Simulation summary

formula; symmetry; theory; computed minimum direct energy gap [eV]
zinc zirconate (ZnZrO3); Pnma; HSE06 hybrid DFT; 4.846